Calculated properties

## Ta2TiO6 [C2/m], C2/m order with 67% unlike pairs
HSE results
largest spin moment on one atom: 1.031 μB

## B3 BeSe
GGA-PBEsol results
shear modulus (Hill average): 53.67 GPa
Young's modulus (Hill average): 131.4 GPa
elastic constant C11: 130.9 GPa
elastic constant C12: 53.78 GPa
elastic constant C44: 66.97 GPa

## PdSi<sub>2</sub> [I4/mmm]
PET-MAD-S 1.6 (machine-learned potential) results
remark: doubtful: it relaxed to a cell whose proportions differ from the given one's by over 8%
volume: 14.3 Å³ per atom

## COS [R3m]
r2SCAN+rVV10 results
calculated smallest direct gap: 5.135 eV

## 1T-HfSe<sub>2</sub> [P-3m1], [1-100] axis strained uniaxially by +3%
HSE06+D3 results
lattice constant a: 3.816 Å
lattice constant c: 6.303 Å
density: 7.155 g/cm³
mean distance to the nearest neighbour: 2.661 Å
shortest distance from Se to its first shell of neighbours: 2.661 Å
longest distance from Se to its first shell of neighbours: 2.688 Å
observed: unstrained HfSe2 (P-3m1): density = 7.46 g/cm³; unstrained HfSe2 (hexagonal, P-3m1): a = 3.75 Å

## zinc-blende GaN [F-43m], -0.8% uniaxial strain along [110]
GGA-PBEsol results
lowest optical phonon at the zone centre (negative if imaginary): 537.5 cm⁻¹
mean electronic relative permittivity: 5.953
long-wavelength refractive index (mean over directions): 2.440
observed: unstrained GaN (zinc blende, F-43m): electronic permittivity = 5.35 (single crystal, 300 K); unstrained GaN (zincblende, F-43m): refractive index = 2.5 (at 413 nm)

## Rb<sub>3</sub>VSeTe<sub>3</sub> [R3m]
PET-OMat-S (machine-learned potential) results
remark: without LO-TO splitting
top optical phonon: 368 cm⁻¹

## ordered Ru<sub>2</sub>Si<sub>1.5</sub>Ge<sub>1.5</sub> [C222]
r²SCAN results
energy of formation: -0.44 eV per atom